When NbC(100) on a MgB₂(0001) substrate, lattice match 2 is calculated with r2SCAN+rVV10, the ideal work of separation (W_sep) is 3.09 J/m^2, the minimum atom–atom distance between film and substrate is 1.60 Å and the contact potential difference is -2.32 eV.